First-principles data

With DFT-r2SCAN, we obtain for an O atom (bonded to 2 In and 1 Ga; 3.46 Å from the defect) at an O vacancy (charge 0; the missing O was bonded to 2 In and 1 Zn; nearest metals In at 1.8 Å, Zn at 2.1 Å, In at 2.5 Å, Ga at 3.1 Å and Ga at 3.6 Å) in amorphous InGaZnO4 of low density (5.24 g/cm³) (remark: not checked against measurements; a learned potential made the glass; with the core hole its sign may differ) an initial-state O 1s binding-energy shift (relative to its element's mean in the defect-free film) of -0.18 eV and an initial-state O 1s binding-energy shift (relative to the same atom without the defect) of 0.14 eV.